Simulation summary

We ran RPBE//rev-vdW-DF2 on SiH(ads) on RuSi(110) (CsCl structure type), mixed Ru–Si termination (0.97 nm² cell) (remark: not checked against measurements; the surface itself rearranges) and found that its ΔEf per adsorbate at 6.2 nm^-2 vs. SiH4(g) and H2(g), mean is -0.32 eV, its ΔEf per adsorbate at 10.3 nm^-2 vs. SiH4(g) and H2(g), mean is -0.15 eV, its ΔEf per adsorbate at 12.3 nm^-2 vs. SiH4(g) and H2(g), mean is -0.02 eV, its ΔEf per adsorbate at 14.4 nm^-2 vs. SiH4(g) and H2(g), mean is 0.12 eV and its ΔEf per adsorbate at 16.5 nm^-2 vs. SiH4(g) and H2(g), mean is 0.30 eV.
When a layer of H(ads) on N-terminated ε-TaN(10-11) (1.12 nm² cell) is calculated with rev-vdW-DF2 (remark: not checked against measurements), the average formation energy per adsorbate with respect to H2 gas, 0.9 adsorbates/nm² is -0.96 eV, the average formation energy per adsorbate with respect to H2 gas, 3.6 adsorbates/nm² is -0.96 eV, the average formation energy per adsorbate with respect to H2 gas, 7.1 adsorbates/nm² is -0.85 eV, the average formation energy per adsorbate with respect to H2 gas, 14.3 adsorbates/nm² is -0.63 eV, the average formation energy per adsorbate with respect to H2 gas, 17.9 adsorbates/nm² is -0.58 eV and the average formation energy per adsorbate with respect to H2 gas, 21.4 adsorbates/nm² is -0.41 eV.
We ran optB88-vdW//rev-vdW-DF2 on a layer of adsorbed N(CH3)2 on Mo/Si-terminated tetragonal MoSi2(110) (1.25 nm² cell) (remark: not checked against measurements) and found that its adsorbate formation energy, averaged over all adsorbates at 5.6/nm², with respect to CH4(g), NH3(g) and H2(g) is 1.49 eV.
When an adlayer of Cp on Si-terminated C54-TiSi2(111) (1.36 nm² cell) is calculated with optB88-vdW//rev-vdW-DF2 (remark: not checked against measurements; the surface itself rearranges), the ΔEf per adsorbate at 0.7 nm^-2 vs. CH4(g) and H2(g), mean is 5.14 eV and the ΔEf per adsorbate at 5.1 nm^-2 vs. CH4(g) and H2(g), mean is 5.97 eV.
We ran rev-vdW-DF2 on Ru adlayer on the Al-terminated RuAl(100) surface (1.07 nm² cell) (remark: not checked against measurements) and found that its E_f per adsorbate at 0.9 nm⁻² (average, referenced to bulk Ru) is 1.54 eV.
We ran r²SCAN+rVV10//rev-vdW-DF2 on an adlayer of MoCp on Mo(110) (1.75 nm² cell) (remark: not checked against measurements; at best metastable in rev-vdW-DF2; a forced packing, past saturation) and found that its mean energy of formation per adsorbate from Mo(s), CH4(g) and H2(g) at 4.6 per nm² is 5.76 eV.
We ran rev-vdW-DF2 on CoAl(110) slab with Al/Co termination and a N(CH3)2 adsorbate layer (0.91 nm² cell) (remark: not checked against measurements; a forced packing, past saturation) and found that its adsorbate formation energy, averaged over all adsorbates at 6.6/nm², with respect to CH4(g), NH3(g) and H2(g) is 2.31 eV.
When an adlayer of Cp on Ni-terminated δ-Ni2Si(100) (axes b < a < c) (1.57 nm² cell) is calculated with optB88-vdW//rev-vdW-DF2 (remark: not checked against measurements), the ΔEf per adsorbate at 0.6 nm^-2 vs. CH4(g) and H2(g), mean is 4.53 eV, the ΔEf per adsorbate at 1.3 nm^-2 vs. CH4(g) and H2(g), mean is 4.57 eV, the ΔEf per adsorbate at 1.9 nm^-2 vs. CH4(g) and H2(g), mean is 4.60 eV, the ΔEf per adsorbate at 2.5 nm^-2 vs. CH4(g) and H2(g), mean is 4.82 eV, the ΔEf per adsorbate at 3.2 nm^-2 vs. CH4(g) and H2(g), mean is 5.02 eV and the ΔEf per adsorbate at 3.8 nm^-2 vs. CH4(g) and H2(g), mean is 5.28 eV.